Computed values

According to DD-RSH-CAM, S on O's site in alpha-quartz GeO2 (P3121) (remark: this charge state isn't settled) has a shortest S–Ge separation, defect charge 0 of 2.14 Å and a sulfur displacement from the lattice site in the 0 charge state of 0.60 Å.

At the DFT-HSE06 level, sulfur incorporated on the selenium sublattice (S_Se) in AsGeSe (Pnna, no. 52) shows a shortest S–Ge separation, defect charge 0 of 2.23 Å and a sulfur displacement from the lattice site in the 0 charge state of 0.15 Å.